- the gas-phase dissociation Os(OH) → Os + OH: PBE0-D3(BJ)//ωB97X-D3(BJ) (remark: not checked against measurements; includes a large, rough spin-orbit shift) 0 K bond dissociation energy 3.71 eV
- gas-phase dissociation Cu(allyl)2 → Cu(allyl) + allyl: r2SCAN-D4//ωB97X-D3(BJ) (remark: not checked against measurements) 0 K bond dissociation energy 1.80 eV
- the gas-phase dissociation InMe(OH)2 → In(OH)2 + CH3: CCSD(T)//ωB97X-D3(BJ) (remark: not checked against measurements) 0 K bond dissociation energy 2.69 eV
- gas-phase SeO2Cl fragmenting into SeOCl and atomic oxygen: CCSD(T)//ωB97X-D3(BJ) (remark: not checked against measurements) 0 K bond dissociation energy 2.44 eV
- dissociation of gaseous GeCl2(NH2)2 into GeCl2(NH2) and NH2: r2SCAN-D4//ωB97X-D3(BJ) (remark: not checked against measurements) 0 K bond dissociation energy 3.33 eV
- gas-phase dissociation HfCp2Me → HfCpMe + Cp: ωB97M-V//ωB97X-D3(BJ) (remark: not checked against measurements; spin-contaminated) 0 K bond dissociation energy 4.67 eV
- gas-phase dissociation Ti(NMe2)4 → Ti(NMe2)3 + NMe2: PBE0-D3(BJ)//ωB97X-D3(BJ) (remark: not checked against measurements) 0 K bond dissociation energy 3.25 eV
- the gas-phase dissociation TaCl5(AsH3) → TaCl5 + AsH3: PBE0-D3(BJ)//ωB97X-D3(BJ) (remark: not checked against measurements) 0 K bond dissociation energy 0.53 eV
- gas-phase BF(NH2)2 fragmenting into B(NH2)2 and atomic fluorine: CCSD(T)//ωB97X-D3(BJ) (remark: not checked against measurements) 0 K bond dissociation energy 7.22 eV
- the gas-phase dissociation RuCpCl(CO) → RuCpCl + CO: ωB97M-V//ωB97X-D3(BJ) (remark: not checked against measurements) 0 K bond dissociation energy 1.35 eV
- gas-phase HC3N fragmenting into CHCC and atomic nitrogen, parent molecule: cyanoacetylene: ωB97M-V//ωB97X-D3(BJ) (remark: not checked against measurements) 0 K bond dissociation energy 8.37 eV
- gas-phase dissociation Ru(CO)2(PMe3) → Ru(CO)(PMe3) + CO: ωB97M-V//ωB97X-D3(BJ) (remark: not checked against measurements; a ground state's spin is unsure) 0 K bond dissociation energy 1.79 eV